Relaxed structures from a DFT study of Se on Si's site at the perfect screw dislocation in Si (Fd-3m)

They can include metastable forms and reference structures, such as a clean host or a free molecule. Learned potentials proposed many of the starting structures, and made any amorphous part.

The defect in the dipole's cell (SeSi575, charge -2), relaxed in r2SCAN:
576
Lattice="20.3435 -18.8596 1.9249 19.8426 18.8596 -1.9245 0 0 15.3992" pbc="T T T"
Si 28.892 9.812 -0.952
Si 13.283 8.975 -0.706
Si 26.659 9.065 -0.735
Si 13.278 6.618 -0.636
Si 15.505 9.773 -0.56
Si 24.416 13.009 -0.577
Si 17.762 5.875 -0.468
Si 24.44 5.922 -0.534
Si 19.98 6.682 -0.456
Si 19.975 9.038 -0.498
Si 22.197 9.844 -0.538
Si 15.508 12.131 -0.528
Si 22.193 12.202 -0.487
Si 17.726 12.934 -0.45
Si 17.788 3.521 -0.327
Si 17.708 15.289 -0.317
Si 19.919 16.105 -0.293
Si 13.568 -0.454 0.048
Si 32.452 0.338 0.013
Si 15.732 0.361 -0.032
Si 39.055 0.386 0.007
Si 19.849 18.456 -0.043
Si 5.596 0.443 0.082
Si 24.653 -3.503 0.389
Si 13.507 -2.813 0.363
Si 5.485 2.787 0.362
Si 34.531 3.483 0.404
Si 26.871 -2.689 0.532
Si 28.8 0.543 0.481
Si 11.32 -3.701 0.648
Si 32.321 2.667 0.556
Si 7.717 3.511 0.611
Si 11.308 -6.021 0.722
Si 7.709 5.887 0.701
Si 29.153 -6.654 0.828
Si 30.012 6.67 0.858
Si 30.022 9.028 0.928
Si 9.057 -6.688 1.047
Si 9.925 6.655 1.043
Si 9.927 9.02 0.959
Si 31.369 -5.881 1.169
Si 31.355 -3.501 1.231
Si 27.76 6.009 1.18
Si 12.163 9.764 1.178
Si 25.547 9.849 1.235
Si 12.201 2.68 1.343
Si 27.739 3.692 1.256
Si 14.409 5.844 1.332
Si 25.548 12.213 1.299
Si 6.768 -2.665 1.378
Si 16.631 6.644 1.431
Si 23.322 6.706 1.399
Si 16.629 8.999 1.379
Si 23.319 9.063 1.369
Si 18.849 9.804 1.426
Si 14.389 12.909 1.387
Si 4.55 -3.487 1.499
Si 33.593 -2.79 1.528
Si 25.559 2.797 1.536
Si 14.422 3.487 1.483
Si 21.102 5.903 1.475
Si 18.845 12.159 1.468
Si 21.062 12.967 1.461
Si 10.284 -0.551 1.605
Si 18.91 2.735 1.63
Si 21.121 3.547 1.607
Si 21.036 15.321 1.603
Si 25.5 0.438 1.845
Si 16.78 -0.433 1.949
Si 23.336 -0.38 1.916
Si 33.569 -0.449 1.892
Si 2.197 0.417 1.908
Si 12.403 0.356 1.883
Si 18.985 0.385 1.895
Si 35.763 0.365 1.949
Si 6.675 -0.34 2.03
Si 19.154 -16.123 2.185
Si 21.365 -15.306 2.205
Si 21.282 -3.539 2.206
Si 16.834 -2.786 2.186
Si 23.492 -2.722 2.249
Si 21.346 -12.951 2.336
Si 19.092 -6.7 2.34
Si 21.31 -5.893 2.348
Si 14.622 -3.591 2.292
Si 35.667 2.71 2.276
Si 4.359 3.575 2.288
Si 16.886 -12.215 2.381
Si 23.565 -12.147 2.409
Si 16.879 -9.858 2.429
Si 23.567 -9.789 2.44
Si 19.1 -9.055 2.384
Si 14.634 -5.945 2.423
Si 14.665 -13.018 2.475
Si 25.794 -6.625 2.508
Si 10.157 -2.773 2.517
Si 12.414 -9.091 2.627
Si 25.788 -8.981 2.574
Si 12.419 -6.741 2.634
Si 28.043 -3.483 2.571
Si 31.149 3.496 2.58
Si 28.03 -5.853 2.693
Si 8.814 2.865 2.656
Si 31.149 5.858 2.713
Si 8.709 0.558 2.933
Si 28.74 0.598 2.937
Si 28.893 9.831 2.905
Si 7.937 -5.867 3.037
Si 11.059 5.849 3.037
Si 32.516 -6.745 3.086
Si 28.893 2.907 3.115
Si 13.285 8.986 3.146
Si 26.659 9.085 3.145
Si 7.948 -3.498 3.158
Si 30.257 -2.753 3.184
Si 11.063 3.483 3.181
Si 13.286 6.628 3.219
Si 26.652 6.733 3.155
Si 24.432 5.937 3.326
Si 15.509 9.774 3.29
Si 22.193 9.838 3.309
Si 15.509 12.129 3.32
Si 24.413 12.997 3.264
Si 34.722 -3.596 3.437
Si 17.755 5.867 3.38
Si 19.975 6.676 3.391
Si 19.972 9.032 3.35
Si 22.191 12.194 3.36
Si 17.727 12.936 3.402
Si 36.935 -2.786 3.549
Si 3.401 -2.718 3.482
Si 15.56 2.698 3.468
Si 17.776 3.511 3.519
Si 24.439 3.583 3.45
Si 17.705 15.291 3.534
Si 22.231 2.77 3.557
Si 19.915 16.106 3.562
Si 3.241 -0.378 3.825
Si 36.916 -0.434 3.811
Si 26.72 -0.328 3.757
Si 15.607 0.356 3.826
Si 22.271 0.419 3.82
Si 19.847 18.454 3.846
Si 13.382 -0.46 3.929
Si 20.088 -0.403 3.851
Si 5.407 0.436 3.901
Si 32.51 0.364 3.882
Si 39.11 0.385 3.854
Si 22.492 -16.093 4.105
Si 18.038 -15.34 4.149
Si 17.952 -3.571 4.126
Si 20.161 -2.754 4.1
Si 30.384 -0.54 4.134
Si 24.634 -3.489 4.233
Si 13.494 -2.804 4.212
Si 5.47 2.795 4.213
Si 18.011 -12.985 4.285
Si 24.686 -12.931 4.337
Si 20.23 -12.178 4.272
Si 20.224 -9.822 4.311
Si 15.758 -6.727 4.337
Si 22.44 -6.659 4.297
Si 17.976 -5.925 4.259
Si 26.849 -2.661 4.349
Si 34.526 3.492 4.258
Si 13.539 -12.237 4.444
Si 15.759 -9.082 4.37
Si 22.446 -9.017 4.351
Si 24.661 -5.85 4.389
Si 32.305 2.687 4.403
Si 26.909 -12.151 4.505
Si 13.54 -9.885 4.507
Si 26.912 -9.796 4.514
Si 11.262 -3.526 4.463
Si 7.657 3.682 4.496
Si 11.269 -5.901 4.559
Si 7.668 6.001 4.566
Si 29.15 -6.685 4.676
Si 30.015 6.661 4.699
Si 29.142 -9.044 4.756
Si 9.93 9.023 4.81
Si 30.02 9.022 4.773
Si 9.053 -6.666 4.905
Si 9.921 6.666 4.889
Si 31.404 -6.021 4.994
Si 31.422 -3.699 5.042
Si 27.787 5.922 5.039
Si 12.167 9.757 5.045
Si 27.783 3.563 5.122
Si 25.531 9.874 5.092
Si 6.777 -2.698 5.198
Si 12.211 2.65 5.223
Si 14.407 5.834 5.186
Si 16.629 8.996 5.23
Si 23.312 9.069 5.223
Si 25.534 12.227 5.157
Si 14.392 12.902 5.239
Si 4.556 -3.505 5.338
Si 14.43 3.471 5.342
Si 21.093 5.908 5.328
Si 16.631 6.638 5.283
Si 23.31 6.714 5.254
Si 18.852 9.802 5.276
Si 18.85 12.159 5.317
Si 21.07 12.969 5.31
Si 33.606 -2.816 5.367
Si 25.561 2.8 5.376
Si 21.047 15.325 5.45
Si 8.692 0.533 5.455
Si 18.899 2.737 5.479
Si 21.109 3.553 5.459
Si 33.665 -0.461 5.709
Si 6.574 -0.374 5.735
Si 18.962 0.386 5.728
Si 25.612 0.454 5.659
Si 16.774 -0.435 5.757
Si 23.412 -0.372 5.758
Si 2.206 0.415 5.816
Si 35.831 0.36 5.776
Si 12.303 0.324 5.877
Si 19.171 -16.125 6.035
Si 16.827 -2.785 6.029
Si 21.38 -15.313 6.055
Si 14.617 -3.594 6.138
Si 21.283 -3.533 6.059
Si 23.495 -2.715 6.102
Si 35.677 2.701 6.114
Si 4.358 3.574 6.146
Si 21.354 -12.957 6.185
Si 16.885 -12.211 6.232
Si 19.101 -9.051 6.236
Si 19.094 -6.696 6.194
Si 21.312 -5.888 6.2
Si 14.663 -13.012 6.332
Si 23.572 -12.155 6.26
Si 16.88 -9.854 6.281
Si 23.566 -9.799 6.289
Si 25.785 -6.657 6.349
Si 14.634 -5.948 6.265
Si 25.793 -9.018 6.417
Si 12.411 -6.729 6.437
Si 28.001 -3.511 6.378
Si 8.821 2.755 6.365
Si 31.122 3.485 6.438
Si 12.408 -9.086 6.45
Si 28.01 -5.876 6.531
Si 10.165 -2.88 6.509
Si 30.375 -0.593 6.631
Si 31.134 5.854 6.563
Si 10.27 -0.573 6.783
Si 28.891 9.818 6.752
Si 7.92 -5.862 6.897
Si 30.253 -2.901 6.876
Si 11.043 5.846 6.881
Si 32.521 -6.757 6.964
Si 7.917 -3.497 7.037
Si 28.896 2.792 7.037
Si 11.03 3.479 7.004
Si 26.645 6.734 6.972
Si 13.285 8.969 7.002
Si 26.654 9.081 6.976
Si 13.279 6.613 7.07
Si 15.507 9.769 7.141
Si 24.417 13.008 7.128
Si 17.762 5.875 7.235
Si 24.43 5.936 7.17
Si 19.98 6.682 7.248
Si 19.974 9.039 7.205
Si 22.196 9.844 7.165
Si 15.509 12.126 7.171
Si 22.193 12.202 7.216
Si 34.728 -3.604 7.283
Si 3.421 -2.721 7.326
Si 15.577 2.705 7.329
Si 24.438 3.583 7.295
Si 17.727 12.931 7.251
Si 36.933 -2.79 7.404
Si 22.228 2.77 7.401
Si 17.788 3.521 7.378
Si 17.709 15.286 7.383
Si 19.919 16.103 7.407
Si 32.392 0.314 7.577
Si 22.264 0.417 7.639
Si 3.377 -0.377 7.688
Si 20.065 -0.403 7.688
Si 26.615 -0.375 7.663
Si 36.87 -0.441 7.689
Si 15.734 0.363 7.673
Si 39.061 0.383 7.717
Si 19.849 18.454 7.664
Si 13.569 -0.453 7.751
Si 5.6 0.442 7.785
Si 28.734 0.55 7.826
Si 20.154 -2.754 7.95
Si 22.489 -16.092 7.97
Si 18.043 -15.34 7.992
Si 17.944 -3.567 7.975
Si 18.013 -12.986 8.132
Si 20.231 -12.18 8.118
Si 22.437 -6.666 8.147
Si 17.969 -5.923 8.109
Si 24.63 -3.51 8.078
Si 13.508 -2.812 8.064
Si 5.486 2.786 8.064
Si 34.523 3.467 8.092
Si 24.688 -12.931 8.198
Si 20.224 -9.826 8.159
Si 15.754 -9.082 8.221
Si 22.445 -9.022 8.199
Si 15.749 -6.726 8.188
Si 24.659 -5.867 8.233
Si 26.847 -2.695 8.198
Si 32.304 2.641 8.213
Si 13.524 -12.229 8.295
Si 11.321 -3.699 8.349
Si 7.717 3.51 8.312
Si 26.904 -12.134 8.403
Si 13.525 -9.865 8.355
Si 26.909 -9.784 8.391
Si 11.309 -6.018 8.423
Si 7.709 5.886 8.402
Si 29.145 -6.68 8.52
Si 29.145 -9.042 8.608
Si 30.015 6.667 8.554
Si 30.022 9.027 8.627
Si 9.057 -6.684 8.749
Si 9.925 6.655 8.745
Si 9.926 9.019 8.663
Si 31.379 -5.964 8.841
Si 31.401 -3.61 8.85
Si 27.752 3.67 8.944
Si 27.766 5.995 8.876
Si 12.161 9.766 8.885
Si 25.547 9.85 8.948
Si 12.2 2.681 9.045
Si 14.408 5.847 9.039
Si 25.548 12.214 9.006
Si 6.769 -2.665 9.079
Si 16.631 6.645 9.134
Si 23.321 6.709 9.108
Si 16.628 9.001 9.083
Si 23.319 9.065 9.075
Si 18.848 9.805 9.128
Si 14.389 12.907 9.085
Si 4.55 -3.489 9.202
Si 33.6 -2.827 9.208
Si 25.558 2.802 9.22
Si 14.421 3.489 9.188
Si 21.102 5.904 9.181
Si 18.843 12.16 9.171
Si 21.061 12.967 9.163
Si 10.285 -0.55 9.306
Si 18.912 2.735 9.336
Si 21.123 3.548 9.316
Si 21.034 15.321 9.304
Si 33.468 -0.486 9.515
Si 25.49 0.444 9.52
Si 23.328 -0.383 9.612
Si 35.693 0.348 9.621
Si 2.197 0.417 9.612
Si 12.403 0.357 9.584
Si 18.983 0.386 9.61
Si 16.779 -0.433 9.658
Si 6.678 -0.34 9.732
Si 19.155 -16.125 9.889
Si 21.366 -15.307 9.908
Si 21.28 -3.541 9.907
Si 16.834 -2.786 9.89
Si 23.491 -2.724 9.948
Si 21.345 -12.952 10.038
Si 19.091 -6.703 10.041
Si 21.31 -5.895 10.049
Si 14.622 -3.591 9.995
Si 35.643 2.693 9.971
Si 4.36 3.576 9.989
Si 16.879 -12.223 10.079
Si 23.564 -12.148 10.111
Si 16.875 -9.864 10.128
Si 23.566 -9.791 10.14
Si 19.097 -9.059 10.084
Si 14.634 -5.946 10.125
Si 14.655 -13.029 10.17
Si 25.79 -6.631 10.203
Si 28.014 -3.497 10.234
Si 10.157 -2.772 10.217
Si 12.414 -9.092 10.327
Si 25.788 -8.986 10.272
Si 12.419 -6.742 10.335
Si 28.721 0.563 10.27
Si 31.156 3.477 10.253
Si 28.031 -5.869 10.386
Si 8.815 2.866 10.357
Si 31.147 5.843 10.408
Si 8.71 0.559 10.635
Si 28.896 9.824 10.607
Si 7.937 -5.867 10.74
Si 11.059 5.852 10.739
Si 32.512 -6.74 10.8
Si 30.276 -2.926 10.755
Si 28.921 2.833 10.779
Si 26.667 9.063 10.849
Si 7.949 -3.497 10.859
Si 11.063 3.486 10.882
Si 13.283 6.638 10.924
Si 26.669 6.702 10.865
Si 13.279 9.001 10.857
Si 24.441 5.928 11.028
Si 15.506 9.781 10.993
Si 22.193 9.838 11.013
Si 15.503 12.137 11.025
Si 24.412 12.999 10.966
Si 34.721 -3.599 11.138
Si 17.755 5.868 11.083
Si 19.975 6.677 11.095
Si 19.971 9.033 11.052
Si 22.19 12.195 11.062
Si 17.722 12.94 11.103
Si 36.931 -2.788 11.246
Si 3.4 -2.717 11.183
Si 15.56 2.697 11.17
Si 17.777 3.512 11.222
Si 24.459 3.574 11.156
Si 17.698 15.296 11.237
Si 22.247 2.765 11.26
Si 19.91 16.108 11.261
Si 26.772 -0.349 11.375
Si 3.243 -0.377 11.525
Si 36.864 -0.436 11.497
Si 15.604 0.355 11.531
Si 22.302 0.415 11.535
Si 39.075 0.383 11.543
Si 19.833 18.457 11.534
Se 30.303 -0.633 11.551
Si 13.38 -0.461 11.631
Si 20.108 -0.403 11.559
Si 5.409 0.438 11.601
Si 32.514 0.354 11.568
Si 22.493 -16.093 11.808
Si 18.022 -15.352 11.847
Si 17.956 -3.572 11.828
Si 20.167 -2.756 11.804
Si 24.649 -3.487 11.927
Si 13.493 -2.805 11.913
Si 5.472 2.797 11.914
Si 18.001 -12.994 11.985
Si 24.688 -12.929 12.038
Si 20.223 -12.183 11.972
Si 20.222 -9.825 12.011
Si 15.758 -6.731 12.037
Si 22.444 -6.658 11.997
Si 17.976 -5.928 11.96
Si 26.874 -2.665 12.045
Si 34.495 3.458 11.956
Si 13.534 -12.248 12.142
Si 15.757 -9.088 12.07
Si 22.446 -9.018 12.051
Si 24.669 -5.849 12.088
Si 32.246 2.669 12.118
Si 26.911 -12.146 12.206
Si 13.537 -9.893 12.207
Si 26.914 -9.79 12.216
Si 11.261 -3.528 12.164
Si 7.658 3.686 12.196
Si 11.269 -5.903 12.26
Si 7.67 6.006 12.267
Si 29.149 -6.673 12.382
Si 30.024 6.64 12.405
Si 29.143 -9.035 12.458
Si 9.929 9.035 12.513
Si 30.021 9.006 12.472
Si 9.053 -6.671 12.606
Si 9.921 6.674 12.59
Si 31.391 -5.977 12.696
Si 27.815 5.853 12.738
Si 31.406 -3.639 12.764
Si 12.156 9.795 12.75
Si 25.534 9.867 12.788
Si 6.776 -2.697 12.898
Si 12.21 2.65 12.923
Si 27.834 3.466 12.851
Si 14.406 5.834 12.885
Si 16.628 8.999 12.93
Si 23.315 9.064 12.922
Si 25.535 12.222 12.854
Si 14.386 12.917 12.944
Si 4.555 -3.503 13.039
Si 14.428 3.471 13.04
Si 21.098 5.904 13.026
Si 16.629 6.641 12.983
Si 23.316 6.707 12.954
Si 18.85 9.805 12.975
Si 18.848 12.163 13.017
Si 21.067 12.972 13.009
Si 33.607 -2.813 13.068
Si 25.59 2.78 13.079
Si 21.044 15.328 13.148
Si 8.692 0.534 13.155
Si 18.905 2.735 13.178
Si 21.117 3.549 13.159
Si 6.574 -0.373 13.435
Si 18.969 0.383 13.428
Si 25.734 0.441 13.363
Si 33.597 -0.473 13.46
Si 16.779 -0.438 13.456
Si 23.493 -0.375 13.456
Si 2.196 0.417 13.508
Si 35.785 0.353 13.467
Si 12.3 0.324 13.577
Si 19.16 -16.126 13.733
Si 16.828 -2.788 13.728
Si 21.373 -15.314 13.753
Si 14.617 -3.597 13.838
Si 21.299 -3.531 13.759
Si 23.52 -2.717 13.806
Si 35.659 2.695 13.817
Si 4.357 3.577 13.844
Si 21.353 -12.957 13.884
Si 16.871 -12.226 13.933
Si 19.097 -9.056 13.936
Si 19.096 -6.698 13.893
Si 21.317 -5.888 13.9
Si 14.645 -13.034 14.033
Si 23.573 -12.15 13.959
Si 16.873 -9.865 13.98
Si 23.571 -9.793 13.989
Si 14.633 -5.951 13.965
Si 25.799 -9.004 14.118
Si 12.41 -6.735 14.137
Si 25.8 -6.638 14.053
Si 28.036 -3.462 14.097
Si 8.821 2.756 14.064
Si 12.408 -9.094 14.15
Si 28.026 -5.838 14.236
Si 10.164 -2.88 14.208
Si 31.11 3.457 14.173
Si 31.134 5.832 14.276
Si 10.268 -0.574 14.483
Si 7.92 -5.864 14.596
Si 30.272 -2.768 14.606
Si 30.434 -0.432 14.631
Si 11.043 5.848 14.578
Si 32.501 -6.705 14.683
Si 7.916 -3.499 14.736
Si 11.03 3.48 14.703
Si 26.658 6.713 14.657
Si 28.917 2.714 14.826
Si 34.716 -3.59 15.001
Si 3.418 -2.718 15.024
Si 15.578 2.702 15.025
Si 24.452 3.567 14.997
Si 36.926 -2.782 15.108
Si 22.239 2.764 15.098
Si 22.299 0.411 15.327
Si 3.371 -0.375 15.382
Si 20.088 -0.405 15.378
Si 26.706 -0.363 15.43
Si 36.863 -0.433 15.38
Si 20.161 -2.755 15.646
Si 22.488 -16.09 15.666
Si 18.029 -15.345 15.689
Si 17.948 -3.567 15.672
Si 18.008 -12.99 15.831
Si 20.227 -12.182 15.816
Si 22.442 -6.664 15.847
Si 17.969 -5.923 15.807
Si 24.69 -12.927 15.896
Si 20.224 -9.826 15.858
Si 15.751 -9.086 15.92
Si 22.445 -9.02 15.898
Si 15.749 -6.728 15.887
Si 24.664 -5.86 15.936
Si 13.52 -12.239 15.999
Si 26.906 -12.126 16.102
Si 13.523 -9.872 16.055
Si 26.914 -9.774 16.091
Si 29.147 -9.022 16.309
